Calculated properties

Crystal & Space group & System & Method & Remark & Energy of formation [eV] \\
\hline
Al$_{3}$Ti$_{2}$Hf$_{4}$C$_{3}$ & C2/c, No. 15 & neutral vacancy on the aluminum sublattice (VAl) (site 2 of 2), relative to the pure elements, supercell of 24 atoms & HSE06 hybrid DFT & doubtful: it includes the strain energy of another functional's geometry & 3.00 \\